Computed values

Q: What does r2SCAN meta-GGA give for an O atom (bonded to 2 In and 1 Ga; 2.91 Å from the defect) at interstitial H (charge -1; as a hydroxyl; nearest metals Zn at 2.6 Å, In at 2.8 Å, In at 2.8 Å, Zn at 2.9 Å and Zn at 3.1 Å) in amorphous InGaZnO4 of low density (4.75 g/cm³) (remark: such values missed their lab check; a learned potential made the glass; it may ionize in a larger cell; metals trap two of the electrons, and in HSE06 such forms are almost never as stable as charge +1)?
A: The ¹⁷O C_Q is 4.31 MHz and the quadrupolar asymmetry is 0.55.

Q: What does LAK on r2SCAN geometries give for an O atom (bonded to 2 In and 2 Zn; 3.39 Å from the defect) at an O vacancy holding one H (charge -1; as H on metal; the missing O was bonded to 1 In and 3 Zn; nearest metals Zn at 1.5 Å, Zn at 2.0 Å, Zn at 2.1 Å, In at 2.1 Å and In at 3.5 Å) in amorphous In-Zn-O with In:Zn = 1:3 (remark: such values missed their lab check; a learned potential made the glass; it may ionize in a larger cell; metals trap two of the electrons, and in HSE06 such forms are almost never as stable as charge +1)?
A: The ¹⁷O C_Q is -2.20 MHz.

Q: What does LAK on r2SCAN geometries give for an O atom (bonded to 1 In, 1 Ga and 2 Zn; 3.35 Å from the defect) at an O vacancy (charge 0; the missing O was bonded to 1 In, 1 Ga and 2 Zn; nearest metals Zn at 1.7 Å, In at 1.7 Å, Ga at 2.0 Å, Zn at 2.4 Å and Zn at 3.5 Å) in amorphous oxide with a metal composition of In:Ga:Zn = 2:1:3 (remark: such values missed their lab check; a learned potential made the glass; it may ionize in a larger cell; includes a lasting rearrangement of the glass)?
A: The ¹⁷O C_Q is -2.57 MHz.

Task: estimate the LAK on r2SCAN geometries result for an O atom (bonded to 2 In and 1 Ga; to 2 In, 1 Ga and 1 Zn without the defect; 1.36 Å from the defect) at interstitial H (charge -1; as a hydroxyl; nearest metals Zn at 2.1 Å, Zn at 2.3 Å, Ga at 2.3 Å, In at 2.7 Å and In at 3.0 Å) in amorphous oxide with a metal composition of In:Ga:Zn = 2:1:1 (remark: such values missed their lab check; a learned potential made the glass; it may ionize in a larger cell; metals trap two of the electrons, and in HSE06 such forms are almost never as stable as charge +1).
Answer: ¹⁷O C_Q -2.19 MHz

Q: What does LAK on r2SCAN geometries give for an O atom (bonded to 2 Ga and 1 Zn at 1.85 to 2.05 Å) in amorphous In-Ga-Zn oxide (In:Ga:Zn = 2:2:1) (defect-free, quenched sample 1) (remark: such values missed their lab check; a learned potential made the glass)?
A: The ¹⁷O C_Q is 4.08 MHz.

Q: What does LAK on r2SCAN geometries give for an O atom (bonded to 2 In and 2 Zn; 2.73 Å from the defect) at interstitial H (charge -1; as H on metal; nearest metals Zn at 1.7 Å, In at 1.8 Å, Zn at 2.7 Å, Zn at 2.8 Å and Zn at 2.8 Å) in amorphous In-Zn-O with In:Zn = 1:1 (remark: such values missed their lab check; a learned potential made the glass; usually not the lowest form at this charge)?
A: The ¹⁷O C_Q is 2.80 MHz.

Q: What does r2SCAN meta-GGA give for an O atom (bonded to 3 In and 1 Zn; 2.47 Å from the defect) at an O vacancy (charge +2; the missing O was bonded to 4 In; nearest metals In at 2.3 Å, In at 2.3 Å, In at 2.5 Å, In at 2.6 Å and Ga at 3.7 Å) in amorphous In-Ga-Zn oxide (In:Ga:Zn = 4:1:1) (remark: such values missed their lab check; a learned potential made the glass)?
A: The ¹⁷O C_Q is -2.27 MHz and the quadrupolar asymmetry is 0.77.